DFT results

crystal; symmetry; case; method; remark; change in boron 1s binding energy from its perfect-crystal value [eV]
h-BN; P6_3/mmc; pair made of a B antisite on the N site and substitutional O on the N site, at the measured lattice, charge -1, atom: B with 4 B at 1.54 to 1.94 Å, part of the defect; PBEsol ΔSCF on r2SCAN geometries; such values missed their lab check, which had only other elements; -6.92